Simulation summary

* Sr2TaO4 (space group I4/mmm), -1.5% uniaxial strain along [100]: LDA D(E) averaged from about 0.2 eV below to about 0.2 eV above E_F 0.361 states/eV per atom
* C6H2Br2N2O (space group P212121, orthorhombic), at p = 4 GPa: GW (G0W0@PBEsol) calculated min. direct gap 3.521 eV